{"formula": "Nb(C₆H₅O₇)(OH)₃⁻ (aq)", "case": "distorted octahedral, singlet, ligand bound by 1 alcohol O and 2 carboxyl O, protonated at carboxyl O; ligand, in any protonation state: citrate", "xc": "ωB97M-V/SMD//B3LYP-D4 with no outer waters", "Wiberg bond order from Nb to the ligand's alcohol O": 0.81, "lowest Wiberg bond index (WBI) among the Nb–carboxyl O bonds": 0.38, "largest Wiberg bond index between Nb and a carboxyl O of the ligand": 0.42, "min. Nb–O(hydroxo) Wiberg bond order (WBO)": 0.93, "maximum Nb–OH Wiberg bond index": 0.95}